DFT results

formula & system & method & remark & core-level Hf 4f7/2 binding energy (from the vacuum level of the adsorbate-free surface, calibrated to one measured line) [eV] \\
\hline
fluorinated m-HfO2(-111) at a coverage of 18.3 F atoms nm⁻² & surface Hf atom (bonded to 4 O and 3 F; 2.7 Å below the adsorbate-free surface's top heavy atom) beside intact adsorbed SiMe3Cl, surface coverage 0.76 nm⁻² & r²SCAN ΔSCF on r²SCAN+rVV10 geometries & its lab check passed, but had no case like this; the surface is metastable, as it has a lower form; its calibration, in a metal, may not carry over; a bond of the surface opens; less sure for a transition metal in a compound & 24.55 \\